We ran r²SCAN+rVV10 on the ligand transfer F* + TiCl4 → Cl* + TiFCl3, which hands Cl to a top Al atom (originally bonded to 2 O and 2 F) on fluorinated α-Al2O3(0001) with 10.2 F/nm² (1.37 nm² slab cell) (remark: the starting site has a lower form) and found that its d_Cl-Al (new bond, product) is 2.06 angstrom.

When the ligand transfer F* + SiHCl(CH3)2 → Cl* + SiHF(CH3)2, which hands Cl to the added Al atom (originally bonded to 5 F) on α-AlF3(01-12) with one added AlF3 unit (1.92 nm² cell) is calculated with r²SCAN+rVV10, the d_Cl-Al (new bond, product) is 2.36 angstrom.

We ran r²SCAN+rVV10 on the ligand transfer F* + HCl → Cl* + HF, which hands Cl to a top Al atom (originally bonded to 4 F and 2 O) on AlOF (amorphous) (1.39 nm² slab cell) (remark: one site of one small amorphous model; the starting site has a lower form) and found that its d_Cl-Al (new bond, product) is 2.60 angstrom.